Crystal	Symmetry	Case	Functional	E_f [eV atom⁻¹]	experimental value
pilsenite (Bi4Te3)	-	-	r2SCAN+rVV10	-0.20	-
Bi2O3F	Amm2	-	r2SCAN+rVV10	-1.42	-
RbAg2Au3	Cmmm	-	r2SCAN meta-GGA	-0.16	-
ZrTa4N6	P6322	-	r2SCAN meta-GGA	-1.47	-
GaGeAsS	P-6m2	-	vdW-DF3-opt2	-0.33	-
Fe2Pd	I4/mmm	-	r2SCAN meta-GGA	-0.04	-
HBO2	P1	-	r2SCANh	-1.97	HBO2 (phase not stated): formation enthalpy = -794.25 kJ/mol, or -2.058 eV/atom (298.15 K)
Ta2IrC	R-3m	-	r2SCAN meta-GGA	-0.59	-
KTlBaZn2Si2Te8	P222	-	HSE06 hybrid DFT	-0.68	-
YWC2	Pnma	-	r2SCAN meta-GGA	-0.38	-
In5ON4	P-3m1	-	r2SCAN meta-GGA	-0.32	-
TiTa3O6	R-3	no spin	HSE06 hybrid DFT	-2.67	-
ZnSn4Te5	P3m1	-	r2SCAN+rVV10	-0.31	-
BaTeF6	P212121	-	r2SCAN+rVV10	-3.06	-
Ca2AlGeO6	P21/c	-	r2SCAN+rVV10	-2.75	-
Li2CdCl4	P4122	-	r2SCAN meta-GGA	-1.78	-